First-principles data

Formula	System	Method	Remark	Segregation energy from the film's middle (negative if favorable) [eV per Nb]
slab model of the orthorhombic Pca21 HfO2 (001) surface (free-standing, 6 cation layers)	polar axis c, 1×2 cell, with 2 × (OH⁻ added on the positive face and H⁺ added on the negative face), doped with 1 Nb for Hf and 1 N for O per 52 Å² cell, dopants in the outermost cation layer at the polarization's positive face	one-shot HSE06 on r2SCAN+rVV10 orbitals and geometries	the same calculation in r2SCAN+rVV10 missed its lab check; includes a lasting rearrangement of the host	-1.226